With DFT-r2SCAN, we obtain for B2 Ru1 V1 (space group Pmc21) a volume of 9.3 Å³/atom.

Calculations on Al1 O3 Sn1 (space group P-31m) (temperature: 300) with Boltzmann equation in PET-MAD, on a structure that the potential relaxed and DFT didn't yield a mean lattice thermal conductivity at 300 K by the Boltzmann equation in a learned potential of 17.26 W/(m K), a lattice thermal conductivity in its best direction at 300 K by the Boltzmann equation in a learned potential of 19.37 W/(m K), a lattice thermal conductivity in its worst direction at 300 K by the Boltzmann equation in a learned potential of 13.04 W/(m K), a ratio of the best direction's lattice thermal conductivity to the worst's at 300 K by the Boltzmann equation in a learned potential of 1.49, a mean lattice thermal conductivity with one isotope of each element at 300 K by the Boltzmann equation in a learned potential of 17.55 W/(m K) and a mean width of the phonons, as a share of their frequency, at 300 K by the Boltzmann equation in a learned potential of 1.30 %.

Calculations on ScHfIrPtSb2 (space group R3m) with DFT-r2SCAN yield a bulk modulus of 145 GPa.

Calculations on K2NiP2 (space group Cmcm) with DD-RSH-CAM yield a calculated band gap of 2.60 eV.

Calculations on As1 Bi1 Cs2 O6 Sr2 (space group P21) with DFT-r2SCAN yield an energy of formation of -2.02 eV/atom.

Calculations on Pt2IrTeSe5 (space group Pm) with DFT-r2SCAN yield an energy of formation of -0.40 eV/atom.

With DFT-r2SCAN, we obtain for Al15 C8 Mn2 (space group P2/c) a largest atomic moment of 3.13 μB, a magnetisation of 0.00 T, a size of the spin polarisation at Fermi level of 0.00 % and a lead of parallel spins over the best other order of -62 meV per magnetic atom.

Calculations on Li5Si2B12 (space group P-1) with DFT-r2SCAN yield a density of 1.86 g/cm³, an energy above competing phases of 37 meV/atom, a cohesive energy of 5.03 eV/atom and a states at Fermi level of 0.06 per eV per atom.

With r2SCAN+U, we obtain for Cr1 Na1 Ni1 O8 P2 (space group Cm) a density of 3.85 g/cm³ and an energy above competing phases of 47 meV/atom.

With DFT-r2SCAN, we obtain for the (001) surface of α-SrTa2O6 (remark: perhaps lowered by a distortion) a surface energy of 0.98 J/m2.

Calculations on Co1 Ir1 Sb6 (space group C2/m) with DFT-r2SCAN yield a density of 8.37 g/cm³, an energy above competing phases of 7 meV/atom and a cohesive energy of 3.66 eV/atom.

Calculations on Au2SbAsTe2 (space group Cc) with DFT-HSE06 yield a calculated band gap of 0.59 eV.

Calculations on Zr3TaO3NS4 (space group P21) with DFT-r2SCAN yield an energy of formation of -2.37 eV/atom.

With DFT-r2SCAN, we obtain for Al7 Ga2 Li11 (space group R-3m) a density of 2.15 g/cm³, an energy above competing phases of 44 meV/atom, a cohesive energy of 2.60 eV/atom and a states at Fermi level of 0.20 per eV per atom.

Calculations on Au1 Bi3 Sr5 (space group P63/mcm) with r2SCAN+rVV10 yield a volume of 34.5 Å³/atom.

With DFT-r2SCAN, we obtain for LiLaSn3Te5 (space group R3m) an energy of formation of -0.78 eV/atom.